First-principles data

Compound & Case & Theory & Remark & Result \\
\hline
cyclo-CCCH(O)CHCHCH_ads at the Ru(10$\bar{1}$5) surface & - & rev-vdW-DF2 & this method missed its lab check & formation energy (against H2O(g), CH4(g) and H2(g)) 5.26 eV \\
Ni(cyclo[CCHCHCHCH])(NO) adsorbed on Si-terminated NiSi2(111) & - & r2SCAN+rVV10//rev-vdW-DF2 & the same calculation in rev-vdW-DF2 missed its lab check & formation energy (against Ni(s), CH4(g), NH3(g), H2O(g) and H2(g)) 8.59 eV \\
atomic Al adsorbed on Al/Sc-terminated Al3Sc(111) precovered with 16.4 Al per nm² & 1.16 nm² cell & r2SCAN+rVV10//rev-vdW-DF2 & the same calculation in rev-vdW-DF2 missed its lab check on clean surfaces; the surface itself rearranges; the layer rearranges into a lower form than its reference; an adsorbed state may be short-lived & formation energy (against Al(s)) 0.46 eV; change in adsorption energy from the clean surface (positive if weaker) 0.42 eV \\
Mo((CH3)3CN)2N adsorbed on Mo/N-terminated β-Mo2N(001) & - & rev-vdW-DF2 & this method missed its lab check; the program warned about an electronic state & formation energy (against Mo(s), CH4(g), NH3(g) and H2(g)) 3.47 eV \\
N_O in amorphous In-Zn oxide (In:Zn = 2:1) & at an O site originally bonded to In at 2.04 Å, In at 2.05 Å, In at 2.11 Å, Fermi level at the conduction band minimum, against ½N2 and ½O2 & HSE06 & a learned potential made the glass; not checked against measurements, and a related check on crystals missed; one site in one model & formation energy (charge -1) 4.29 eV \\
N occupying the oxygen site in a-InGaZnO$_{4}$ & at an O site originally bonded to Zn at 1.91 Å, In at 2.16 Å, In at 2.16 Å, In at 2.29 Å, Fermi level at the conduction band minimum, against ½N2 and ½O2 & DD-PBE0 & a learned potential made the glass; not checked against measurements, and a related check on crystals missed; one site in one model & formation energy (charge +1) 6.73 eV; formation energy (charge -1) 3.58 eV \\
(CH3)3CNH adsorbed on Mo(111) & - & RPBE//rev-vdW-DF2 & the same calculation in rev-vdW-DF2 missed its lab check & formation energy (against CH4(g), NH3(g) and H2(g)) 2.85 eV \\
one excess H2O in molecular or dissociated (2 OH) form in a-InGaZnO (In/Ga/Zn = 3/2/1) & at a site beside a void where it rests at charge 0 as two hydroxyls, with O bonded to Ga at 1.92 Å, In at 2.19 Å, In at 2.40 Å, and O bonded to In at 2.07 Å, In at 2.13 Å, Fermi level at the conduction band minimum, against water vapour & DD-PBE0 & a learned potential made the glass; not checked against measurements, and a related check on crystals missed; without dispersion; one site in one model & formation energy (charge 0) -1.21 eV \\
CCHC on O-precovered Rh(111) (7.9 O/nm²) & 1.01 nm² cell & optB88-vdW//rev-vdW-DF2 & the same calculation in rev-vdW-DF2 missed its lab check on clean surfaces; the layer rearranges into a higher form than its reference, and a lower one may exist; the search may have missed a lower arrangement of the layer & formation energy (against CH4(g) and H2(g)) 5.80 eV; change in adsorption energy from the clean surface (positive if weaker) 1.80 eV \\
IrF on N-precovered Ir(211) (3.7 N/nm²) & 1.09 nm² cell & rev-vdW-DF2 & this method missed its lab check on clean surfaces & formation energy (against Ir(s), HF(g) and H2(g)) 0.04 eV; change in adsorption energy from the clean surface (positive if weaker) 0.28 eV \\
Ti(CH$_{3}$)(NH$_{2}$)Cl$_{3}$ adsorbed on TiN(100) exposing both N and Ti atoms & - & r2SCAN+rVV10//rev-vdW-DF2 & the same calculation in rev-vdW-DF2 missed its lab check & formation energy (against Ti(s), CH4(g), HCl(g), NH3(g) and H2(g)) -7.76 eV \\
CH$_{3}$CH(CH$_{3}$)NC(CH$_{3}$)N/Cu(111) & - & optB88-vdW//rev-vdW-DF2 & the same calculation in rev-vdW-DF2 missed its lab check & formation energy (against CH4(g), NH3(g) and H2(g)) 4.36 eV \\
interstitial Cl in amorphous In-Zn oxide (In:Zn = 1:1) & at a site where it rests at charge -1 as a chloride ion, with Cl bonded to Zn at 2.33 Å, Zn at 2.61 Å, Zn at 2.72 Å, Fermi level at the conduction band minimum, against ½Cl2 & HSE06 & a learned potential made the glass; not checked against measurements; one site in one model & formation energy (charge -1) -0.30 eV \\
CH$_{3}$CH$_{2}$CH$_{2}$ on the Si-terminated C49-TiSi$_{2}$(021) surface (a < c < b) & - & rev-vdW-DF2 & this method missed its lab check & formation energy (against CH4(g) and H2(g)) 0.94 eV \\
Ru(cyclo[C(CHCH3)CHCHCHCH]) adsorbed on Al-terminated RuAl(100) & - & r2SCAN+rVV10//rev-vdW-DF2 & the same calculation in rev-vdW-DF2 missed its lab check & formation energy (against Ru(s), CH4(g) and H2(g)) 7.75 eV \\
interstitial F in amorphous In-Zn oxide (In:Zn = 1:3) & at a site where it rests at charge -1 as a fluoride ion, with F bonded to Zn at 2.05 Å, Zn at 2.05 Å, In at 2.19 Å, Fermi level at the conduction band minimum, against ½F2 & HSE06 & a learned potential made the glass; not checked against measurements; one site in one model & formation energy (charge -1) -2.54 eV \\